Calculated properties

When the reaction Al-O + H2O → Al-OH + H-O of one molecule with one Al-O bond in LaAlO3 in non-crystalline form (one representative 1.75 Å bond forming angles of 85°, 121° and 126° at O, with 4 O ligands on the attacked Al and 2 Al and 2 La on the leaving O) is calculated with rev-vdW-DF2 on r2SCAN+rVV10 geometries (remark: barely checked against measurements; a learned potential made the glass; other bonds change too; probably about 0.2 eV too low, to judge by coupled cluster on molecules; the search is unsure in glasses with a metal), the saddle-point energy (isolated molecule + pristine glass taken as zero) is 1.22 eV.